* adsorbate-free TiN(100), ordered monolayer of the alkyne C10H18 (R-C≡CH → RCC* + ½ H2, R = octyl): BEEF-vdW on rev-vdW-DF2 geometries (remark: not checked against measurements; a small difference, which magnifies errors) reaction energy per added molecule (on going from 3.20 to 3.74 per nm², negative if favourable) -0.9 eV, reaction energy per added molecule (on going from 3.74 to 4.48 per nm², negative if favourable) -0.9 eV